First-principles data

- wurtzite GaN, niobium-on-gallium substitution (NbGa), charge 0, spin 1, about C3v symmetry, nucleus: Nb with 4 N at 2.06 to 2.16 Å, part of the defect and with the most spin: HSE06 (remark: transition-metal guests' couplings missed their lab check; much of the isotropic part may be the PAW potential's error; the PAW potential put a test molecule's isotropic part far off; the orbital term is left out, and may be large) isotropic part of the ⁹³Nb hyperfine tensor -187 MHz
- m-HfO₂, pair made of a silicon-on-hafnium substitution and a niobium-on-hafnium substitution (SiHf–NbHf), charge 0, spin 1/2, about C1 symmetry, nucleus: Nb with 7 O at 2.01 to 2.27 Å, part of the defect and with the most spin: HSE06 (remark: transition-metal guests' couplings missed their lab check; much of the isotropic part may be the PAW potential's error; the PAW potential put a test molecule's isotropic part far off; the orbital term is left out, and may be large) isotropic part of the ⁹³Nb hyperfine tensor -257 MHz